| Formula | Space group | Theory | Result |
|---|---|---|---|
| PuCuF6 | P-1 | r2SCAN+U | energy above hull 77 meV/atom; density 5.90 g/cm³ |
| Ga2CuSe3Br | Cm | r2SCAN+rVV10 | energy above hull 25 meV/atom; cohesive energy 3.48 eV/atom; density 5.13 g/cm³ |